Relaxed structures from a DFT study of a P vacancy near the interface of Al2O3 on In-terminated InP(001)

They can include metastable forms and reference structures, such as a clean host or a free molecule. Learned potentials proposed many of the starting structures, and made any amorphous part.

A periodic cell (Al58H2In56O98P47, net moment 1 μB), relaxed in HSE06:
261
Lattice="11.8136 0 0 0 11.8136 0 0.3338 0.4991 31.6408" pbc="T T T"
In 6.43 5.704 0.017
In 0.517 0.122 0.076
O 7.876 10.807 0.109
In 8.98 3.053 0.153
In 2.746 3.31 0.248
In 11.485 6.298 0.176
In 6.078 0.015 0.443
In 8.922 9.213 0.916
In 2.935 9.079 0.985
P 4.532 4.727 1.589
P 7.428 1.755 1.716
P 10.287 4.636 1.71
P 1.545 1.694 1.835
P 1.367 7.398 1.847
P 7.323 7.464 1.793
P 10.647 10.753 1.882
P 4.554 10.614 2.05
In 8.975 0.289 3.227
In 11.818 3.176 3.197
In 5.927 3.254 3.174
In 3.07 6.063 3.231
In 8.852 6.072 3.28
In 0.05 9.076 3.329
In 2.983 0.31 3.398
In 5.983 8.974 3.384
P 1.544 4.609 4.688
P 10.371 7.553 4.747
P 7.507 10.553 4.706
P 4.551 1.762 4.756
P 10.373 1.759 4.773
P 7.419 4.606 4.79
P 4.434 7.563 4.807
P 1.555 10.531 4.801
In 6.012 0.217 6.192
In 11.841 0.221 6.207
In 2.981 3.153 6.207
In 5.975 6.113 6.244
In 11.871 6.063 6.195
In 8.931 9.067 6.223
In 8.944 3.192 6.314
In 3.021 9.096 6.283
P 1.542 1.661 7.668
P 7.431 1.695 7.729
P 4.469 4.613 7.706
P 1.48 7.595 7.709
P 7.461 7.593 7.715
P 10.387 10.549 7.703
P 4.53 10.57 7.708
P 10.503 4.611 7.794
In 3.196 6.323 9.018
In 3.037 0.247 9.167
In 8.926 0.224 9.186
In 5.947 3.157 9.224
In 8.98 6.126 9.18
In 6.009 9.107 9.183
In 11.84 9.092 9.218
In 0.273 3.167 9.336
P 10.403 1.705 10.646
P 7.444 4.683 10.629
P 1.501 10.607 10.634
P 4.335 1.838 10.681
P 10.487 7.523 10.704
P 4.51 7.634 10.69
P 7.442 10.579 10.677
In 2.532 3.498 11.813
In 5.92 0.334 12.08
In 8.943 3.218 12.09
In 0.282 6.011 12.149
In 8.93 9.033 12.119
In 2.933 9.099 12.084
In 11.825 0.234 12.171
In 5.962 6.096 12.168
P 1.465 1.85 13.522
P 7.432 1.792 13.545
P 4.331 4.618 13.455
P 4.453 10.579 13.458
P 10.418 4.667 13.599
P 7.465 7.582 13.628
P 10.32 10.55 13.615
P 1.526 7.678 13.66
In 3.015 0.32 14.851
In 5.966 9.184 14.947
In 8.874 0.306 15.044
In 5.855 3.209 14.987
In 3.022 6.127 15.026
In 8.955 6.091 15.144
In 11.747 9.061 15.127
In 11.809 3.197 15.157
P 1.404 10.796 16.339
P 4.618 1.5 16.422
P 4.595 7.606 16.43
P 7.26 10.767 16.455
P 10.363 1.662 16.632
P 7.377 4.589 16.569
P 1.557 4.707 16.564
P 10.483 7.46 16.723
In 2.938 9.144 17.412
In 8.794 9.113 17.525
In 3.021 2.943 17.646
In 6.305 6.437 17.945
In 8.767 2.987 18.12
In 0.289 0.463 18.153
O 1.474 7.967 18.34
In 6.021 0.342 18.439
In 0.508 6.157 18.45
O 7.279 8.105 18.588
O 1.479 2.04 18.769
O 7.734 1.399 19.133
O 4.397 3.309 19.152
H 9.505 4.063 19.253
O 2.674 10.134 19.291
O 8.609 10.22 19.343
O 4.304 0.669 19.744
O 3.316 5.969 19.673
Al 1.304 8.998 19.739
O 5.62 10.246 19.804
O 0.652 4.587 19.903
O 6.016 5.82 19.943
Al 7.119 9.286 19.91
Al 4.546 4.811 19.996
O 11.417 9.346 20.005
O 11.493 11.792 20.067
Al 1.084 2.913 20.235
Al 10.076 10.642 20.316
Al 3.959 10.833 20.313
O 11.699 6.936 20.614
Al 4.344 2.221 20.737
Al 7.922 1.41 20.947
O 11.374 2.457 21.007
O 6.212 2.172 21.12
Al 3.032 6.786 21.149
O 2.238 8.317 21.091
O 2.555 2.917 21.225
O 9.486 0.436 21.325
Al 0.388 5.484 21.388
O 7.117 8.215 21.373
Al 6.153 6.698 21.521
Al 10.938 8.326 21.492
O 4.706 4.003 21.582
O 9.531 9.522 21.59
O 8.494 3.046 21.691
Al 11.334 0.782 21.78
O 3.144 10.637 21.975
Al 10.217 3.241 22.134
Al 6.655 3.66 22.119
O 2.053 5.628 22.134
O 4.493 6.883 22.13
O 7.265 11.954 22.137
O 4.237 1.155 22.334
O 10.871 4.875 22.397
O 1.198 0.89 22.543
O 6.873 5.426 22.539
Al 3.016 4.06 22.587
O 9.827 7.373 22.627
Al 2.125 9.242 22.618
Al 8.433 8.551 22.668
O 0.308 9.035 22.678
Al 5.911 1.061 22.807
Al 8.912 11.509 23.001
Al 2.814 12.122 22.986
O 10.809 11.445 23.187
O 10.925 2.292 23.455
O 6.455 2.661 23.566
Al 10.192 6.01 23.649
O 1.565 3.704 23.765
O 2.85 8.084 23.776
O 8.502 9.968 23.843
Al 0.977 2.021 23.95
O 4.099 4.73 23.87
Al 3.777 6.544 23.97
O 7.567 7.694 24.018
Al 11.732 10.206 23.968
O 8.777 1.094 24.159
Al 7.169 6.006 24.24
O 1.748 10.311 24.225
O 8.872 5.186 24.448
O 2.742 1.205 24.539
O 6.098 0.424 24.585
O 11.665 6.341 24.599
Al 7.275 1.725 24.792
Al 1.132 5.087 24.864
O 5.272 6.834 24.858
Al 10.228 1.64 25.111
Al 2.36 8.951 25.239
Al 8.137 8.951 25.281
O 12.014 1.418 25.414
Al 4.981 4.542 25.388
O 6.721 4.751 25.412
O 2.566 5.937 25.382
O 10.959 9.559 25.41
O 6.326 9.565 25.591
O 9.407 7.584 25.755
Al 8.453 4.128 25.905
Al 11.321 7.755 25.872
O 10.154 3.32 25.99
Al 5.374 8.159 26.049
Al 3.646 1.384 26.058
O 4.558 2.955 26.133
Al 6.044 11.243 26.062
O 7.774 2.49 26.236
O 1.207 8.304 26.375
O 3.692 8.738 26.353
O 9.689 0.467 26.503
O 0.995 4.277 26.451
O 4.536 11.816 26.748
O 8.559 9.721 26.887
Al 10.235 10.516 26.882
Al 0.712 0.971 26.997
O 4.459 5.315 27.009
Al 2.578 5.079 27.138
Al 11.374 3.588 27.247
O 11.058 6.535 27.206
Al 9.294 6.643 27.238
O 12.025 11.172 27.245
O 2.353 1.426 27.307
O 6.526 7.452 27.25
O 8.602 5.052 27.443
O 6.9 12.085 27.418
Al 8.387 1.293 27.597
Al 2.567 8.079 27.74
Al 4.771 3.638 27.892
O 11.511 1.993 28.052
O 1.897 6.42 28.107
Al 7.64 8.862 28.247
Al 5.519 6.321 28.264
O 3.031 3.784 28.363
O 10.791 9.423 28.421
O 4.127 7.543 28.534
Al 5.359 12.172 28.54
O 4.851 2.074 28.635
O 6.12 4.624 28.642
Al 12.059 6.131 28.561
O 6.078 9.677 28.64
O 8.817 7.475 28.66
O 8.52 2.685 28.754
O 11.656 4.427 28.826
O 1.977 9.523 28.847
Al 0.386 10.364 28.773
Al 3.033 1.915 28.935
Al 7.845 4.258 28.913
O 9.188 12.141 29.055
O 3.665 11.94 29.335
Al 10.648 1.219 29.425
Al 5.152 8.544 29.565
Al 9.991 8.4 29.675
O 8.466 9.547 29.749
O 11.458 7.103 29.821
O 6.076 7.073 29.946
O 11.778 11.706 29.909
Al 3.006 10.496 29.961
Al 8.019 11.206 29.99
O 6.424 12.032 30.033
O 1.717 2.14 30.149
Al 0.555 3.487 30.18
O 8.087 4.821 30.632
O 10.887 2.489 30.727
O 4.148 9.361 30.707
H 4.257 3.055 30.854
O 1.267 4.719 31.217
O 10.35 8.434 31.43
O 2.109 10.83 31.429

A periodic cell (Al58H2In56O98P47, charge -1), relaxed in HSE06:
261
Lattice="11.8136 0 0 0 11.8136 0 0.3338 0.4991 31.6408" pbc="T T T"
In 6.423 5.72 0.033
In 0.516 0.129 0.097
O 7.876 10.814 0.121
In 8.98 3.078 0.178
In 11.467 6.359 0.205
In 2.75 3.304 0.278
In 6.079 0.029 0.46
In 2.932 9.096 1.001
In 8.922 9.231 0.959
P 4.508 4.751 1.591
P 7.417 1.778 1.733
P 10.3 4.66 1.718
P 7.321 7.476 1.812
P 1.544 1.687 1.866
P 1.342 7.45 1.889
P 10.646 10.777 1.903
P 4.541 10.636 2.066
In 11.834 3.204 3.222
In 5.881 3.267 3.19
In 8.975 0.317 3.252
In 3.038 6.075 3.255
In 8.865 6.09 3.305
In 5.962 8.987 3.404
In 0.055 9.153 3.412
In 2.959 0.292 3.465
P 1.537 4.627 4.734
P 7.494 10.575 4.703
P 4.501 1.787 4.795
P 10.39 1.781 4.784
P 7.377 4.639 4.762
P 4.39 7.591 4.809
P 10.389 7.577 4.772
P 1.546 10.567 4.951
In 5.971 0.216 6.195
In 5.924 6.133 6.242
In 8.937 9.105 6.222
In 11.868 0.358 6.35
In 2.969 3.192 6.312
In 8.889 3.203 6.252
In 0.097 6.128 6.271
In 2.969 8.997 6.421
P 7.468 1.655 7.687
P 4.506 4.643 7.724
P 10.346 4.7 7.701
P 7.381 7.676 7.659
P 10.426 10.548 7.708
P 4.457 10.615 7.715
P 1.424 1.919 7.91
P 1.605 7.397 7.926
In 6.003 3.148 9.139
In 8.855 6.201 9.117
In 8.934 0.191 9.181
In 2.959 0.301 9.178
In 11.888 9.034 9.177
In 5.929 9.129 9.18
In 11.739 3.541 9.55
In 3.107 5.783 9.561
P 4.487 1.741 10.622
P 7.437 4.684 10.623
P 10.361 7.598 10.623
P 1.504 10.579 10.631
P 10.344 1.69 10.665
P 4.536 7.609 10.665
P 7.434 10.562 10.651
In 3.071 3.605 11.721
In 11.751 5.732 11.756
In 5.941 0.245 12.091
In 11.892 0.291 12.131
In 8.863 3.168 12.11
In 2.919 8.997 12.052
In 8.931 9.089 12.112
In 6.035 6.187 12.164
P 1.591 1.981 13.366
P 1.399 7.42 13.395
P 4.406 10.528 13.446
P 7.41 1.721 13.58
P 10.339 4.616 13.611
P 4.521 4.679 13.566
P 10.389 10.57 13.579
P 7.522 7.629 13.666
In 2.993 0.346 14.773
In 2.969 6.127 14.948
In 5.953 9.191 14.943
In 8.926 0.274 15.034
In 11.789 8.94 14.974
In 5.918 3.167 15.059
In 11.867 3.19 15.063
In 8.958 6.077 15.158
P 1.395 10.751 16.242
P 4.599 1.459 16.418
P 4.562 7.595 16.391
P 7.281 10.759 16.447
P 1.569 4.69 16.537
P 10.414 1.666 16.586
P 7.41 4.577 16.619
P 10.514 7.45 16.699
In 2.932 9.155 17.381
In 8.807 9.09 17.497
In 3.026 2.93 17.629
In 6.273 6.434 17.922
In 0.307 0.434 18.1
In 8.824 2.968 18.113
O 1.492 7.953 18.331
In 6.034 0.335 18.415
In 0.513 6.146 18.41
O 7.278 8.088 18.561
O 1.488 2.013 18.758
O 7.751 1.391 19.122
O 4.398 3.299 19.145
H 9.591 3.992 19.274
O 2.671 10.136 19.271
O 8.618 10.192 19.328
O 4.323 0.658 19.745
O 3.322 5.96 19.669
Al 1.316 8.984 19.725
O 5.621 10.222 19.794
O 0.66 4.576 19.883
O 6.016 5.817 19.936
Al 7.122 9.265 19.884
Al 4.551 4.801 19.988
O 11.432 9.338 20.003
O 11.492 11.784 20.026
Al 1.092 2.9 20.217
Al 10.082 10.625 20.294
Al 3.965 10.822 20.296
O 11.711 6.932 20.611
Al 4.353 2.213 20.727
Al 7.933 1.406 20.933
O 11.39 2.444 21.012
O 6.223 2.169 21.111
Al 3.039 6.78 21.141
O 2.252 8.316 21.084
O 2.56 2.91 21.216
O 9.498 0.425 21.309
Al 0.397 5.474 21.369
O 7.129 8.204 21.358
Al 6.158 6.691 21.509
Al 10.951 8.318 21.487
O 4.713 3.995 21.576
O 9.544 9.515 21.581
Al 11.351 0.756 21.74
O 8.506 3.038 21.687
O 3.149 10.638 21.966
Al 10.23 3.231 22.133
Al 6.665 3.654 22.111
O 2.059 5.621 22.125
O 4.499 6.88 22.125
O 7.279 11.954 22.131
O 4.247 1.157 22.332
O 10.881 4.87 22.385
O 1.202 0.885 22.535
O 6.881 5.422 22.532
Al 3.022 4.053 22.58
O 9.836 7.368 22.624
Al 2.133 9.241 22.611
Al 8.441 8.546 22.656
O 0.317 9.028 22.676
Al 5.923 1.059 22.798
Al 8.927 11.506 22.988
Al 2.822 12.125 22.979
O 10.824 11.441 23.166
O 10.93 2.314 23.475
O 6.468 2.657 23.559
Al 10.203 6 23.639
O 1.573 3.7 23.763
O 2.855 8.083 23.77
O 8.511 9.964 23.831
Al 0.97 2.019 23.942
O 4.104 4.73 23.864
Al 3.782 6.543 23.961
O 7.572 7.693 24.01
Al 11.739 10.204 23.961
O 8.794 1.085 24.154
Al 7.181 6.002 24.231
O 1.754 10.308 24.221
O 8.88 5.183 24.444
O 2.747 1.203 24.534
O 6.113 0.42 24.578
O 11.666 6.333 24.601
Al 7.291 1.72 24.781
Al 1.138 5.081 24.863
O 5.271 6.835 24.856
Al 10.233 1.651 25.119
Al 2.363 8.948 25.235
Al 8.141 8.952 25.272
O 12.018 1.411 25.413
Al 4.982 4.553 25.388
O 6.725 4.756 25.408
O 2.57 5.936 25.378
O 10.963 9.563 25.406
O 6.327 9.566 25.584
O 9.408 7.587 25.756
Al 8.457 4.133 25.909
Al 11.322 7.753 25.872
O 10.16 3.329 26.003
Al 5.374 8.16 26.047
Al 3.648 1.39 26.056
O 4.558 2.964 26.13
Al 6.049 11.246 26.06
O 7.784 2.49 26.223
O 1.207 8.304 26.37
O 3.692 8.738 26.352
O 9.691 0.472 26.508
O 0.999 4.278 26.452
O 4.539 11.821 26.739
O 8.559 9.727 26.877
Al 10.238 10.522 26.88
Al 0.715 0.976 27
O 4.458 5.323 27.01
Al 2.577 5.084 27.143
O 11.059 6.544 27.217
Al 9.294 6.653 27.244
O 12.029 11.176 27.247
O 2.356 1.432 27.306
Al 11.381 3.597 27.259
O 6.522 7.458 27.25
O 8.598 5.063 27.445
O 6.903 12.088 27.418
Al 8.387 1.3 27.601
Al 2.566 8.085 27.742
Al 4.771 3.642 27.892
O 11.511 1.997 28.053
O 1.893 6.427 28.108
Al 7.63 8.879 28.241
Al 5.517 6.33 28.27
O 3.034 3.79 28.364
O 10.787 9.435 28.421
O 4.122 7.548 28.538
Al 5.363 12.171 28.544
O 4.852 2.075 28.628
O 6.115 4.632 28.644
Al 12.057 6.144 28.58
O 6.059 9.685 28.625
O 8.503 2.697 28.743
O 8.811 7.491 28.66
O 11.664 4.435 28.835
O 1.975 9.528 28.849
Al 0.384 10.373 28.78
Al 3.034 1.919 28.94
Al 7.841 4.271 28.922
O 9.19 12.162 29.066
O 3.667 11.94 29.331
Al 10.657 1.229 29.436
Al 5.147 8.553 29.569
Al 9.977 8.423 29.677
O 8.453 9.568 29.734
O 11.453 7.121 29.835
O 6.077 7.086 29.948
O 11.778 11.71 29.917
Al 3.004 10.5 29.967
Al 8.025 11.225 30.005
O 6.425 12.038 30.041
O 1.711 2.137 30.144
Al 0.561 3.494 30.197
O 8.085 4.834 30.637
O 10.883 2.504 30.732
O 4.145 9.366 30.714
H 4.245 3.014 30.883
O 1.284 4.715 31.229
O 10.335 8.472 31.43
O 2.105 10.837 31.429

A periodic cell (Al58H2In56O98P47, charge -2, net moment 1 μB), relaxed in HSE06:
261
Lattice="11.8136 0 0 0 11.8136 0 0.3338 0.4991 31.6408" pbc="T T T"
In 6.424 5.718 0.034
In 0.509 0.114 0.109
O 7.881 10.807 0.116
In 8.979 3.074 0.182
In 11.47 6.343 0.2
In 2.751 3.304 0.282
In 6.082 0.017 0.461
In 2.933 9.082 1
In 8.924 9.222 0.961
P 4.509 4.745 1.581
P 7.42 1.767 1.723
P 10.304 4.65 1.713
P 7.322 7.468 1.806
P 1.546 1.682 1.858
P 1.351 7.424 1.869
P 10.648 10.766 1.9
P 4.547 10.619 2.055
In 11.833 3.189 3.232
In 5.886 3.257 3.181
In 8.977 0.308 3.255
In 3.042 6.061 3.263
In 8.867 6.079 3.302
In 5.965 8.976 3.409
In 0.058 9.121 3.392
In 2.965 0.278 3.453
P 1.54 4.612 4.729
P 7.383 4.622 4.744
P 7.501 10.559 4.702
P 4.521 1.761 4.767
P 10.388 1.762 4.784
P 4.403 7.573 4.809
P 10.384 7.569 4.758
P 1.56 10.524 4.904
In 5.981 0.203 6.203
In 5.948 6.116 6.245
In 8.938 9.087 6.235
In 0.069 0.296 6.312
In 2.986 3.156 6.289
In 8.888 3.193 6.26
In 0.081 6.113 6.267
In 2.973 8.986 6.417
P 7.463 1.648 7.697
P 4.516 4.622 7.688
P 10.351 4.678 7.691
P 7.4 7.651 7.677
P 10.426 10.534 7.71
P 4.474 10.59 7.712
P 1.448 1.836 7.824
P 1.588 7.402 7.898
In 8.897 6.181 9.142
In 8.954 0.203 9.197
In 2.971 0.285 9.167
In 5.982 3.142 9.151
In 11.875 9.013 9.196
In 5.932 9.103 9.197
In 0.1 3.569 9.482
In 3.035 5.72 9.5
P 10.394 1.737 10.614
P 4.431 1.777 10.641
P 7.431 4.68 10.621
P 4.491 7.573 10.631
P 1.502 10.576 10.627
P 10.415 7.541 10.675
P 7.437 10.56 10.651
In 2.965 3.688 11.737
In 11.915 5.696 11.869
In 2.929 9.002 12.048
In 5.931 0.271 12.068
In 11.876 0.302 12.111
In 8.9 3.179 12.084
In 6.01 6.187 12.145
In 8.947 9.07 12.099
P 1.57 1.977 13.379
P 4.412 10.546 13.437
P 1.421 7.498 13.478
P 7.418 1.739 13.557
P 10.322 4.63 13.634
P 4.507 4.69 13.572
P 10.379 10.578 13.577
P 7.507 7.63 13.655
In 2.986 0.351 14.766
In 5.95 9.199 14.931
In 8.914 0.285 15.019
In 5.922 3.18 15.04
In 2.982 6.151 14.966
In 11.796 8.992 15.005
In 11.843 3.19 15.062
In 8.932 6.078 15.159
P 1.395 10.786 16.275
P 4.601 1.471 16.409
P 4.568 7.616 16.41
P 7.276 10.765 16.448
P 1.566 4.692 16.531
P 10.396 1.667 16.597
P 7.39 4.583 16.637
P 10.499 7.463 16.699
In 2.92 9.164 17.382
In 8.797 9.098 17.503
In 3.025 2.939 17.62
In 6.267 6.446 17.928
In 0.299 0.456 18.106
In 8.815 2.98 18.11
O 1.489 7.949 18.341
In 6.026 0.352 18.396
In 0.487 6.151 18.376
O 7.28 8.091 18.581
O 1.489 2.028 18.765
O 7.741 1.399 19.127
O 4.394 3.299 19.151
H 9.585 3.984 19.289
O 2.664 10.134 19.286
O 8.613 10.201 19.342
O 3.336 5.965 19.674
Al 1.309 8.981 19.731
O 4.321 0.658 19.751
O 5.611 10.216 19.811
O 0.654 4.594 19.881
O 6.024 5.817 19.949
Al 7.116 9.274 19.893
Al 4.559 4.803 19.989
O 11.427 9.347 20.013
O 11.492 11.791 20.039
Al 1.09 2.919 20.215
Al 10.081 10.633 20.297
Al 3.962 10.821 20.298
O 11.706 6.95 20.628
Al 4.346 2.215 20.724
Al 7.929 1.411 20.932
O 11.393 2.455 21.018
O 6.219 2.172 21.12
Al 3.041 6.784 21.141
O 2.249 8.317 21.093
O 2.555 2.92 21.22
O 9.497 0.438 21.315
Al 0.394 5.488 21.365
O 7.128 8.212 21.371
Al 6.157 6.696 21.515
Al 10.947 8.331 21.496
O 4.713 4.001 21.581
O 9.543 9.534 21.598
Al 11.352 0.763 21.737
O 8.501 3.045 21.694
O 3.148 10.643 21.975
Al 10.227 3.238 22.133
Al 6.661 3.661 22.113
O 2.058 5.627 22.126
O 4.498 6.888 22.134
O 7.277 11.958 22.134
O 4.242 1.166 22.336
O 10.878 4.879 22.384
O 1.199 0.891 22.54
O 6.879 5.428 22.541
Al 3.021 4.06 22.578
O 9.831 7.38 22.634
Al 2.132 9.246 22.614
Al 8.437 8.556 22.663
O 0.316 9.039 22.685
Al 5.92 1.068 22.793
Al 8.926 11.509 22.987
Al 2.82 12.131 22.981
O 10.823 11.453 23.175
O 10.927 2.328 23.481
O 6.464 2.664 23.563
Al 10.202 6.006 23.638
O 1.573 3.705 23.766
O 2.853 8.09 23.777
O 8.505 9.972 23.841
Al 0.967 2.026 23.943
O 4.101 4.736 23.867
Al 3.781 6.549 23.961
O 7.57 7.698 24.019
Al 11.738 10.215 23.967
O 8.791 1.09 24.154
Al 7.181 6.007 24.237
O 1.752 10.315 24.231
O 8.881 5.189 24.449
O 2.745 1.208 24.537
O 6.108 0.424 24.577
O 11.665 6.338 24.602
Al 7.288 1.722 24.778
Al 1.136 5.085 24.863
O 5.268 6.839 24.86
Al 10.232 1.652 25.115
Al 2.36 8.954 25.24
Al 8.138 8.956 25.278
O 12.017 1.413 25.414
Al 4.982 4.555 25.387
O 6.724 4.76 25.412
O 2.567 5.94 25.381
O 10.961 9.566 25.408
O 6.324 9.569 25.587
O 9.409 7.59 25.761
Al 8.456 4.133 25.91
Al 11.321 7.756 25.874
O 10.157 3.329 26.005
Al 3.647 1.391 26.057
O 4.559 2.965 26.128
Al 5.372 8.164 26.052
Al 6.046 11.25 26.057
O 7.781 2.491 26.221
O 1.205 8.306 26.374
O 3.69 8.743 26.356
O 9.69 0.472 26.504
O 0.998 4.278 26.451
O 4.537 11.821 26.738
O 8.557 9.73 26.879
Al 10.237 10.523 26.881
Al 0.715 0.976 26.999
O 4.459 5.323 27.009
Al 2.577 5.085 27.141
O 11.06 6.54 27.215
Al 9.295 6.651 27.244
O 6.524 7.456 27.247
O 12.029 11.176 27.248
O 2.356 1.432 27.307
Al 11.38 3.594 27.258
O 8.598 5.062 27.446
O 6.902 12.089 27.413
Al 8.387 1.299 27.598
Al 2.565 8.084 27.743
Al 4.771 3.641 27.89
O 11.508 1.994 28.05
O 1.892 6.426 28.108
Al 7.631 8.876 28.241
Al 5.52 6.327 28.269
O 3.035 3.789 28.36
O 10.788 9.432 28.418
O 4.124 7.545 28.534
Al 5.364 12.17 28.544
O 4.852 2.073 28.624
O 6.115 4.63 28.641
Al 12.056 6.138 28.579
O 6.059 9.68 28.62
O 8.497 2.694 28.739
O 8.812 7.489 28.659
O 11.662 4.431 28.833
O 1.976 9.527 28.847
Al 0.384 10.37 28.78
Al 3.034 1.919 28.944
Al 7.84 4.268 28.924
O 9.193 12.159 29.061
O 3.67 11.938 29.33
Al 10.661 1.224 29.437
Al 5.149 8.549 29.566
Al 9.979 8.419 29.677
O 8.455 9.566 29.728
O 11.451 7.117 29.83
O 6.079 7.082 29.942
O 11.777 11.704 29.917
Al 3.006 10.499 29.968
Al 8.029 11.223 30.004
O 6.429 12.034 30.035
O 1.703 2.13 30.134
Al 0.559 3.488 30.197
O 8.085 4.831 30.633
O 10.88 2.501 30.726
O 4.146 9.362 30.708
H 4.225 3.01 30.864
O 1.285 4.714 31.217
O 10.338 8.468 31.426
O 2.106 10.829 31.428
